Simulation summary

Crystal & Symmetry & System & Theory & Remark & Result \\
\hline
CF$_2$ on hydroxylated m-HfO$_2$($\bar{1}$11) (2.3 terminal OH, 2.3 bridging OH, 2.3 H$_2$O per nm²) & - & adsorbed without dissociation, 0.76/nm² & r²SCAN+rVV10 & at best metastable, as a reacted form is lower in r2SCAN+rVV10; a bond of the surface opens & shortest interfacial F-Hf bond, adsorbate F to substrate Hf 2.62 Å; shortest interfacial C-Hf bond, adsorbate C to substrate Hf 2.36 Å; shortest interfacial C-O bond, adsorbate C to substrate O 1.38 Å; largest adsorption-induced change in C-F bond length 0.225 Å \\
vapor-phase conversion of MoCl5 to Mo(CH3N(CH3)NH)Cl4 by protonolysis with (CH3)2NNH2 (byproduct HCl) & - & - & ωB97M-V//ωB97X-D3(BJ) & this method missed its lab check on transition metals' reaction enthalpies & enthalpy change of the reaction at 298 K -79.6 kJ mol⁻¹; ΔG$_r$ at 1 bar and 100 °C -68.4 kJ mol⁻¹; ΔG$_r$ at 1 bar and 200 °C -65.4 kJ mol⁻¹; ΔG$_r$ at 1 bar and 300 °C -62.6 kJ mol⁻¹; ΔG$_r$ at 1 bar and 400 °C -59.9 kJ mol⁻¹ \\
monoclinic (P21/c) Hf0.5Zr0.5O2 with Ga on 6.25% of the cation sites, Sc on 6.25% of the cation sites and compensating vacancies on 3.12% of the O sites & - & stress-free, one quasi-random Hf14Zr14Ga2Sc2O62 cell & HSE06 on r²SCAN+rVV10 geometries & not checked against measurements & calculated VBM–CBM gap (counting any defect levels) 5.29 eV \\
clean TiN(100) & - & reaction [C6H6N]* + MoOCl4 → Cl* + [C6H6N]MoOCl3 at a full inhibitor layer of aniline (bound by aniline → C6H6N* + ½ H2; 4.5 per nm²), cell footprint 1.78 nm², gas pressure set to 10 Pa & transition-state theory on optB88-vdW//r²SCAN+rVV10 & not checked against measurements; other bonds change too; with estimated vibrations & Arrhenius activation energy for desorption of the gaseous product at 400 °C 0.99 eV; log10[k$_{des}$(product) (s⁻¹)] at 400 °C 12.6 \\
SiH3SiH2SiH2 adsorbed on Si-terminated tetragonal WSi2(112) & - & - & rev-vdW-DF2 & - & shortest bond from adsorbate Si to surface Si 2.35 Å; intramolecular Si–H bond length of the adsorbed species 1.50 Å; Si-Si bond length of the adsorbed species 2.35 Å \\
(1 0 11)[010] symmetric tilt grain boundary in C11b MoSi$_2$ & - & - & DFT (r2SCAN) & - & smallest distance between two Mo atoms 3.08 Å; minimum Mo–Si separation 2.35 Å; smallest distance between two Si atoms 2.39 Å \\
boron-doped wurtzite GaN (8.33% of cation sites) & - & ε = +2% (biaxial), (0001) film, Ga$_{44}$B$_4$N$_{48}$ SQS supercell, collective wurtzite-to-wurtzite inversion via the layered-hexagonal geometry & DFT-LDA & the same calculation in r2SCAN+rVV10 missed its lab check; real films switch at far lower fields & intrinsic coercive field for forward switching, from the steepest slope of the energy path 37.7 MV/cm; E$_c$ (intrinsic, max. path slope, backward) 37.9 MV/cm \\
bare RuAl(110) & - & surface Ru atom (bonded to 6 Al and 4 Ru, and to O of the adsorbate; 0.1 Å above the adsorbate-free surface's top heavy atom) beside intact adsorbed iPrOH, coverage 1.00 per nm² & PBEsol ΔSCF on r²SCAN+rVV10 geometries & its lab check passed, but had no case like this; its calibration, in a metal, may not carry over & Ru 3d5/2 core-level binding energy relative to E$_F$ (calibrated against one experimental peak) 278.81 eV \\
4H-SiC & P6$_3$mc, hexagonal & substitutional Zn on the C site, 4H structure, h site of the C sublattice, defect charge -1, 1 unpaired e⁻, 1 × 10^20 defects per cm³, scattering by free carriers omitted, mean over directions & HSE06 (partly with r²SCAN force constants) + T-matrix and Boltzmann transport & the same calculation in r2SCAN missed its lab check on dopants that give free carriers; leaves out scattering by the defect's spin or reorientation; rough, as its electronic state depends on the k-points & κ$_L$ (300 K, defect mass perturbation only) 227 W/(m·K) \\
N vacancy in the interfacial region of pseudomorphic Al$_{0.25}$Ga$_{0.75}$N on GaN(0001) & - & Al$_{0.25}$Ga$_{0.75}$N side of interface 1, which is the Ga-polar (0001) face of GaN, 6.0 Å in, 1 Al + 3 Ga nearest neighbours & DFT (r2SCAN) & one site in one model; the same calculation in HSE06 missed its lab check & Fermi level position above the GaN VBM where the stable charge state changes between +3 and +1 0.08 eV \\
gaseous ZrI3 & - & name: zirconium triiodide & ωB97X-D3(BJ) & - & ZPE 0.054 eV \\
gas-phase dissociation GaMe3(AsH3)⁺ → GaMe3 + AsH3⁺ & - & - & ωB97M-V//ωB97X-D3(BJ) & not checked against measurements & 0 K dissociation energy 1.86 eV \\
silicon (space group Fd-3m) substitutionally doped with antimony to 7.7×10²⁰ atoms/cm³ (1.56 atomic percent) & - & periodic neutral impurities, r2SCAN lattice of the undoped host, spin-orbit coupling neglected & DFT (r2SCAN) & not checked against measurements & zone-folding-corrected Fermi velocity ratio v$_F$(doped)/v$_F$(undoped band) 1; unfolded spectral weight at the Fermi wave vector k$_F$ 93 %; Sb character of the band at the Fermi surface 5.5 %; pre-doping band weight on the replaced atom at E$_F$ 1.6 % \\
third intermediate in the aqueous cleavage of the Si-N bond of Si(NH2)3-N(CH3)SiH3 (a cluster model of SiCN) by HF2⁻ & - & 3 further explicit waters, etchant at 1 mol/L, associative path; at this point: adduct & ωB97M-V/SMD//B3LYP-D4 & - & Wiberg bond order between the central Si and the leaving N 0.36; IAO charge on the central Si atom 1.75 e; leaving-nitrogen IAO charge -0.80 e; Wiberg index of the Si–F bond just formed 0.48 \\
the reactant complex of the gas-phase protolysis NbF5 + HCOOH → Nb(HCOO)F4 + HF & - & singlet & ωB97X-D3(BJ) & - & molar entropy at 298 K and 1 bar referenced to the isolated reactants -160.7 J/(mol K); sum of Hirshfeld charges on the atoms of the first reactant -0.18 e \\
magnesium-doped wurtzite ZnO (33.3% of cation sites) & - & (0001) epitaxial film, -3% biaxial strain, alloy modeled by one Zn$_{32}$Mg$_{16}$O$_{48}$ SQS, polarization reversal of 48 formula units along the lowest path found without constraints & HSE06 on r²SCAN+rVV10 geometries & not checked against measurements & barrier height for polarization switching 58.8 meV per formula unit \\
decomposition of surface-bound CH$_3$CH$_2$OH to surface-bound CH$_3$CH$_2$O and hydrogen adatom on Ru(0001) & - & - & harmonic transition-state theory on RPBE//rev-vdW-DF2 & - & log10 of the forward rate constant in s⁻¹ at 200 °C 6.0; log10 of the forward rate constant in s⁻¹ at 300 °C 7.2; log10 of the forward rate constant in s⁻¹ at 400 °C 8.0; log10 k$_b$ (s⁻¹ per site, unit coverages) at 300 °C 2.1; log10 of the reaction probability per gas-surface collision at 300 °C -9.3 \\
beta-Ga$_2$O$_3$ & C2/m, monoclinic & substitutional C on the O site, ground-state configuration in each charge state & DFT (r2SCAN) & not checked against measurements & relaxation volume of the defect with charge -1, electron chemical potential at the VBM 6.1 Å3; relaxation volume ΔV$_{rel}$ of the -1 charge state, Fermi energy at the conduction band edge -1.1 Å3 \\
amorphous oxide of In and Zn in the atomic ratio 2:1 & - & H atom (neighbours Zn at 1.80 Å (which has 4 O), In at 2.29 Å (5 O), In at 2.41 Å (4 O); nearest O at 2.33 and 2.47 Å) with the most spin in its sphere at an O vacancy holding two H (charge +1; as two H on metals; the missing O was bonded to 3 In and 1 Zn; nearest metals In at 2.2 Å, In at 2.2 Å, In at 2.5 Å, Zn at 2.6 Å and In at 3.3 Å) & LAK on r²SCAN geometries & a learned potential made the glass; the structure isn't a minimum in HSE06; this form is never the stable one in HSE06 & s-like net spin within the atom's PAW radius 0.200 electrons \\
gaseous GaH2(NEt2) & - & name: (diethylamido)dihydridogallium & r²SCAN-D4//ωB97X-D3(BJ) & not checked against measurements; the ion is at best metastable & AEA 0.12 eV; VDE (anion) 0.86 eV \\
OH-covered amorphous SiO$_2$ (4.1 nm⁻²) & - & etch step (*O)SiF3 + H2O(g) → *OH + SiF3(OH)(g) (H2O breaking the last Si-O back bond; once the site has reacted with 2 HF), bonded neighbors of one Si in the initial state: F (1.57 Å), F (1.57 Å), F (1.57 Å), O (1.59 Å), lateral cell area 1.45 nm² & HSE06-D3(BJ)//r²SCAN+rVV10 & not checked against measurements; one patch of a glass that a learned potential made; one site of one small amorphous model; the surface is metastable, as it has a lower form & initial-state adsorption energy E$_{ads}$ (negative values indicate binding) -0.82 eV; ΔE$_{rxn}$ (separated reactants → separated products) 0.31 eV; best-site net reaction energy including product desorption, relative to the separated reactants 0.30 eV; reaction energy from the separated reactants to the adsorbed products, before desorption -0.37 eV; desorption energy of the gaseous reaction product 0.68 eV \\
short-circuited Au(111)/Hf$_{0.5}$Zr$_{0.5}$O$_2$(001)/Au(111) capacitor with a polar Pca2_1 film & - & monodomain ordered-alloy ferroelectric 8 cation layers thick, fcc Au constrained to its in-plane lattice, abrupt interfaces, polarization with respect to Fm-3m fluorite & RPBE on r²SCAN+rVV10 geometries & the same calculation in HSE06 missed its lab check; an electrode reconstructed & electron barrier height for polarization directed away from the interface 2.64 eV; conduction-band offset from the electrode Fermi level (P toward the interface) 2.59 eV; hole injection barrier at the electrode from which the polarization points away 1.58 eV; hole barrier height for polarization directed toward the interface 1.63 eV \\
(10$\bar{1}$5) twin interface in WC with the WC-type structure & - & - & DFT (PBEsol) & not checked against measurements; a lower structure may exist & separation work 6.71 J/m² \\
amorphous oxide of In and Zn in the atomic ratio 1:3 & - & In atom (with a share of the trapped electrons; neighbours O at 2.11, 2.12, 2.16, 2.36 and 2.44 Å; nearest metal In at 2.79 Å; 4.25 Å from the defect) at interstitial H (charge -1; as a hydroxyl; nearest metals Zn at 2.4 Å, Zn at 2.5 Å, Zn at 2.6 Å, Zn at 2.6 Å and Zn at 2.7 Å) & DFT (r2SCAN) & a learned potential made the glass; it may ionize in a larger cell; metals trap two of the electrons, and in HSE06 such forms are almost never as stable as charge +1 & increase in s-electron count within the atomic sphere relative to the same atom without the defect 0.10 \\